Computed values

Crystal  Space group  System  Functional  Result
PdGeS$_{3}$  Pmma, No. 51  temperature: 300, bands: hse06, carriers: holes, doping: 19  AMSET (r2SCAN's bands fitted to HSE06's, with spin-orbit coupling)  relative contribution of polar optical phonons to hole scattering in the pure crystal at 300 K 88 %; μ$_{h}$ (p = 10¹⁹ cm⁻³, 300 K, AMSET) 18 cm² V⁻¹ s⁻¹; AMSET electrical conductivity at 300 K for a hole concentration of 10¹⁹ cm⁻³ 29 S/cm; S (AMSET, p = 10¹⁹ cm⁻³, T = 300 K) 415 μV K⁻¹
BaPtPH  P2$_{1}$3, No. 198  temperature: 300, carriers: holes, doping: 19  r²SCAN  relative contribution of polar optical phonons to hole scattering in the pure crystal at 300 K 93 %; polar optical phonon scattering rate of holes in the pure crystal at 300 K 54.7 per ps; deformation potential constant for holes 0.3 eV; ε$_{∞}$ (AMSET input) 15.2; AMSET input static dielectric constant ε$_{0}$ 23.2; effective polar optical phonon energy ħω_po 17 meV
Cs2NaBiBr6  I4/m  temperature: 300, bands: hse06, carriers: holes, doping: 19  AMSET (r2SCAN's bands fitted to HSE06's, with spin-orbit coupling)  relative contribution of polar optical phonons to hole scattering in the pure crystal at 300 K 98 %; polar optical phonon scattering rate of holes in the pure crystal at 300 K 776.5 per ps; AMSET electrical conductivity at 300 K for a hole concentration of 10¹⁹ cm⁻³ 2 S/cm; S (AMSET, p = 10¹⁹ cm⁻³, T = 300 K) 469 μV K⁻¹
ordered Ba$_{0.5}$Sr$_{0.5}$O  P6$_{3}$/mmc, No. 194  temperature: 300, carriers: holes, doping: 19  r²SCAN  relative contribution of polar optical phonons to hole scattering in the pure crystal at 300 K 97 %; polar optical phonon scattering rate of holes in the pure crystal at 300 K 137.5 per ps; deformation potential constant for holes 2.2 eV; ε$_{∞}$ (AMSET input) 3.9; AMSET input static dielectric constant ε$_{0}$ 19.0; effective polar optical phonon energy ħω_po 54 meV
In$_{3}$AsTe$_{3}$  R3m, No. 160  temperature: 300, bands: hse06, carriers: holes, doping: 19  AMSET without the carriers' screening of phonons (r2SCAN's bands fitted to HSE06's, with spin-orbit coupling)  relative contribution of polar optical phonons to hole scattering in the pure crystal at 300 K 75 %; polar optical phonon scattering rate of holes in the pure crystal at 300 K 53.4 per ps; S (AMSET, p = 10¹⁹ cm⁻³, T = 300 K) 352 μV K⁻¹
CsCuO2  Cmcm  -  AMSET (r2SCAN's bands fitted to HSE06's, with spin-orbit coupling)  relative contribution of polar optical phonons to hole scattering in the pure crystal at 300 K 98 %
Sr$_{2}$ZnN$_{2}$  I4/mmm, No. 139  temperature: 300, bands: hse06, carriers: holes, doping: 19  AMSET without the carriers' screening of phonons (r2SCAN's bands fitted to HSE06's, with spin-orbit coupling)  relative contribution of polar optical phonons to hole scattering in the pure crystal at 300 K 95 %; polar optical phonon scattering rate of holes in the pure crystal at 300 K 100.7 per ps; AMSET electrical conductivity at 300 K for a hole concentration of 10¹⁹ cm⁻³ 18 S/cm; S (AMSET, p = 10¹⁹ cm⁻³, T = 300 K) 352 μV K⁻¹
Li$_{2}$CoRhS$_{4}$  P$\bar{3}$m1, No. 164  temperature: 300, bands: hse06, carriers: holes, doping: 19  AMSET without the carriers' screening of phonons (r2SCAN's bands fitted to HSE06's, with spin-orbit coupling)  relative contribution of polar optical phonons to hole scattering in the pure crystal at 300 K 89 %; polar optical phonon scattering rate of holes in the pure crystal at 300 K 22.1 per ps; S (AMSET, p = 10¹⁹ cm⁻³, T = 300 K) 443 μV K⁻¹
samarium oxysulfide (Sm$_{2}$O$_{2}$S)  P$\bar{3}$m1, No. 164  temperature: 300, carriers: holes, doping: 19  r²SCAN  relative contribution of polar optical phonons to hole scattering in the pure crystal at 300 K 76 %; deformation potential constant for holes 3.6 eV
Li$_{4}$CaSeS$_{2}$  R$\bar{3}$m, No. 166  temperature: 300, bands: hse06, carriers: holes, doping: 19  AMSET (r2SCAN's bands fitted to HSE06's, with spin-orbit coupling)  relative contribution of polar optical phonons to hole scattering in the pure crystal at 300 K 90 %; polar optical phonon scattering rate of holes in the pure crystal at 300 K 80.4 per ps; S (AMSET, p = 10¹⁹ cm⁻³, T = 300 K) 289 μV K⁻¹
Be$_{3}$PdS$_{4}$  P4$_{2}$/mmc, No. 131  temperature: 300, bands: hse06, carriers: holes, doping: 19  AMSET (r2SCAN's bands fitted to HSE06's, with spin-orbit coupling)  relative contribution of polar optical phonons to hole scattering in the pure crystal at 300 K 94 %; μ$_{h}$ (p = 10¹⁹ cm⁻³, 300 K, AMSET) 18 cm² V⁻¹ s⁻¹; AMSET electrical conductivity at 300 K for a hole concentration of 10¹⁹ cm⁻³ 28 S/cm; S (AMSET, p = 10¹⁹ cm⁻³, T = 300 K) 493 μV K⁻¹
Ga$_{2}$Al$_{4}$O$_{9}$  P$\bar{3}$c1, No. 165  temperature: 300, bands: hse06, carriers: holes, doping: 19  AMSET (r2SCAN's bands fitted to HSE06's, with spin-orbit coupling)  relative contribution of polar optical phonons to hole scattering in the pure crystal at 300 K 92 %; S (AMSET, p = 10¹⁹ cm⁻³, T = 300 K) 501 μV K⁻¹
In$_{3}$SbTe$_{3}$  R3m, No. 160  temperature: 300, bands: hse06, carriers: holes, doping: 19  AMSET without the carriers' screening of phonons (r2SCAN's bands fitted to HSE06's, with spin-orbit coupling)  relative contribution of polar optical phonons to hole scattering in the pure crystal at 300 K 85 %; polar optical phonon scattering rate of holes in the pure crystal at 300 K 36.7 per ps; S (AMSET, p = 10¹⁹ cm⁻³, T = 300 K) 199 μV K⁻¹
SrMg$_{2}$N$_{2}$  P$\bar{3}$m1, No. 164  -  r²SCAN  relative contribution of polar optical phonons to hole scattering in the pure crystal at 300 K 88 %; AMSET electrical conductivity at 300 K for a hole concentration of 10¹⁹ cm⁻³ 20 S/cm; μ$_{h}$ (p = 10¹⁹ cm⁻³, 300 K, AMSET) 13 cm² V⁻¹ s⁻¹